1. In-Lu co-doped wurtzite AlN with 8.33% In and 8.33% Lu on the cation sites, no applied stress, one SQS realization with cell contents Al40In4Lu4N48: DFT-HSE06 (remark: this method missed its lab check) calculated energy band gap (counting any defect levels) 4.50 eV
2. antiparallel HfSe2/ZrSe2 heterobilayer with AbC AcB stacking (HfSe2 on top), anion positions in capital letters, lowest plane first, strained to remove the lattice mismatch: rev-vdW-DF2 (remark: not checked against measurements) calculated energy band gap 0.35 eV
3. NdInO3 ilmenite, R-3, stress-free: HSE06 on r2SCAN+rVV10 geometries (remark: not checked against measurements; the ilmenite-type cell's phonons weren't tested; 4f levels left out) calculated energy band gap 4.52 eV
4. neodymium-doped zinc blende AlN, 16.7 at.% on the cation sublattice, no applied stress, one SQS realization with cell contents Al40Nd8N48: HSE06 on r2SCAN+rVV10 geometries (remark: this method missed its lab check; 4f levels left out) calculated energy band gap (counting any defect levels) 3.82 eV